the reaction CCCC* → 2 C2* on Al/Ni-terminated NiAl(110) by rev-vdW-DF2 (remark: this method missed its lab check) => activation barrier from the adsorbed reactant 0.64 eV
bare W(110) versus amorphous Si<sub>3</sub>N<sub>4</sub> with 4.3 NH<sub>2</sub> and 4.3 NH per nm², initial uptake of HfCl4 after the inhibitor iodoethane (100 Pa; a layer with a one-molecule gap in each cell wherever it stays), precursor partial pressure 10 Pa by transition-state theory on optB88-vdW//r2SCAN+rVV10 (no better than guessing on published processes) (remark: r2SCAN+rVV10 missed its lab check on sticking probabilities; first steps on ideal surfaces, not a film's selectivity; one patch of a glass that a learned potential made; the limits are for a further step that takes 1 s or no time; the slab has a lower form; this approach missed its lab check on selectivity; uptake on Si3N4 may be too high; uptake on W(110) may be too high) => lower limit of log10 of the uptake rate on W(110) over that on Si3N4 (350 °C) -3.1, upper limit of log10 of the uptake rate on W(110) over that on Si3N4 (350 °C) 0.0
Mo(110) (clean surface), reaction Ru(tmm)(CO)3 → C7H5O3Ru* + H* (by C-H scission; Ru(tmm)(CO)3 = tricarbonyl(trimethylenemethane)ruthenium) at a full inhibitor layer of bis(dimethylamino)dimethylsilane (bound by SiMe2(NMe2)2 → SiC6H17N2* + ½ H2; 2.0 per nm²), supercell area 1.54 nm², p<sub>gas</sub> = 10 Pa by transition-state theory on rev-vdW-DF2//r2SCAN+rVV10 (remark: not checked against measurements; an unconfirmed saddle; assumes that the H is carried off; the inhibitors move aside, over an unknown barrier; with estimated vibrations) => log10 of the net rate per site in s⁻¹, ignoring competing reactions (150 °C) 3.5, log10 of the net rate per site in s⁻¹, ignoring competing reactions (250 °C) 2.3, log10 of the net rate per site in s⁻¹, ignoring competing reactions (350 °C) 1.5
amorphous In-Ga-Zn oxide (In:Ga:Zn = 3:1:2), O atom (bonded to 1 In, 1 Ga and 2 Zn; 2.70 Å from the defect) at interstitial H (charge -1; as H on metal; nearest metals Zn at 1.7 Å, In at 1.9 Å, In at 2.8 Å, Zn at 3.0 Å and Zn at 3.2 Å) by r2SCAN (remark: such values missed their lab check; a learned potential made the glass; usually not the lowest form at this charge; includes a lasting rearrangement of the glass) => quadrupole coupling C_Q of ¹⁷O -2.22 MHz, field-gradient asymmetry η 0.81
layered hexagonal (held flat) AlN with B on 8.33% of the cation sites, clamped to the wurtzite phase's (0001) plane at +2% biaxial strain, one quasi-random Al44B4N48 cell by r2SCAN (remark: the same calculation in HSE06 missed its lab check) => computed band gap (counting any defect levels) 3.95 eV
isolated Sb adatom on an unsupported 1T-HfS<sub>2</sub> monolayer by r2SCAN+rVV10+SOC (remark: depends on the cell's size; such values missed their lab check) => transition level above valence band (0/-1) 1.73 eV, transition level below conduction band (0/-1) -0.17 eV, transition level relative to the vacuum level (0/-1) -4.91 eV
a free-standing (001) film of 6 cation layers cut from polar orthorhombic (Pca21) HfO2, polar axis c, at +1.5% biaxial strain, with 1 × (OH⁻ added on the positive face and H⁺ added on the negative face) per 27 Å² cell by LDA on r2SCAN+rVV10 geometries (remark: not checked against measurements; rough, as the bare film leaves this phase) => energy change from the bare film (per pair of charges put on the faces, taking up H2O, negative if favorable) -1.538 eV
gas-phase reaction CH3CH(CH3)NH2 → CH3CHCH2 + NH3 by RPBE//PBE0-D3(BJ) (remark: not checked against measurements) => reaction enthalpy at 298 K 33.7 kJ/mol
alpha-Al2O3 (R-3c), Sb on Al's site, charge +2, no free-carrier scattering, 1e20 defects/cm³ by r2SCAN + T-matrix and Boltzmann transport (remark: this method missed its lab check on dopants that give free carriers; the defect's scattering is probably a little low) => lattice thermal conductivity at 300 K (perpendicular to c) 28.4 W/(m K), lattice thermal conductivity at 300 K (along c) 29.1 W/(m K)
reaction GaHCl(g) → GaCl(g) + H(g) by r2SCAN-D4//ωB97X-D3(BJ) (remark: not checked against measurements) => bond dissociation energy at 0 K 1.12 eV
gas-phase reaction CH3CH2SH + SiH(NH2)3 → H2 + Si(NH2)3(SCH2CH3), second reactant: a molecular model of a hydride on nitride; surface modeled: silicon nitride by transition-state theory with Eckart tunneling on PW6B95-D3(BJ)//ωB97X-D3(BJ) (remark: not checked against measurements) => log10 of the rate constant in cm³ molecule⁻¹ s⁻¹ (100 °C, high-pressure limit) -36.0, log10 of the rate constant in cm³ molecule⁻¹ s⁻¹ (200 °C, high-pressure limit) -31.8, log10 of the rate constant in cm³ molecule⁻¹ s⁻¹ (300 °C, high-pressure limit) -29.0, log10 of the rate constant in cm³ molecule⁻¹ s⁻¹ (400 °C, high-pressure limit) -27.0
Sn in place of one Si atom 1.9 Å below the Si-terminated NbSi2(10-12) surface by RPBE on rescaled rev-vdW-DF2 geometries (remark: the same calculation in rev-vdW-DF2 missed its lab check on pure metals) => substitution energy (Sn taken from solid α-Sn, Si returned to solid Si) 1.72 eV, segregation energy (from the like site 4.1 Å deep, negative if this site is favored) 0.10 eV
elementary step TaF<sub>2</sub>* → TaF* + F* on the N-terminated (10-11) surface of ε-phase TaN by RPBE//rev-vdW-DF2 => activation barrier from the adsorbed reactant 0.59 eV
amorphous In-Ga-Zn oxide (In:Ga:Zn = 4:1:1), O atom (bonded to 1 In, 1 Ga and 1 Zn; 3.79 Å from the defect) at an O vacancy holding one H (charge +1; as H on metal; the missing O was bonded to 4 In; nearest metals In at 2.0 Å, In at 2.1 Å, In at 2.2 Å, In at 2.8 Å and In at 3.7 Å) by r2SCAN (remark: not checked against measurements; a learned potential made the glass; without the cell's charged background, about 0.2 eV higher per unit of positive charge; with the core hole its sign may differ) => initial-state O 1s binding-energy shift (relative to its element's mean in the defect-free film) -0.28 eV, initial-state O 1s binding-energy shift (relative to the same atom without the defect) 0.06 eV
(0001)-oriented 4H-SiC whose topmost Si atoms each carry one OH, etch step (*C)3Si(OH) + HCl(g) → (*C)2SiCl(OH) + *CH (HCl breaking the Si-C back bond), 0.98 nm² surface cell by transition-state theory on RPBE//r2SCAN+rVV10 (remark: r2SCAN+rVV10 missed its lab check on barriers; on the hexagonally stacked one of this polytype's two terraces) => log10 of the rate of crossing the barrier in s⁻¹ (from the gas at 1 Torr, per free site, 25 °C) -71.3, log10 of the rate of crossing the barrier in s⁻¹ (from the gas at 1 Torr, per free site, 250 °C) -39.8, log10 of the rate of crossing the barrier in s⁻¹ (from the gas at 1 Torr, per free site, 600 °C) -23.0
isolated neutral Al–Sr diatomic system, lowest electronic state identified by scalar-relativistic r2SCAN => highest occupied orbital energy (1.8 Å apart) -2.50 eV, highest occupied orbital energy (2 Å apart) -3.20 eV, highest occupied orbital energy (2.2 Å apart) -3.32 eV, highest occupied orbital energy (2.4 Å apart) -3.49 eV, highest occupied orbital energy (2.6 Å apart) -3.42 eV, highest occupied orbital energy (2.8 Å apart) -3.23 eV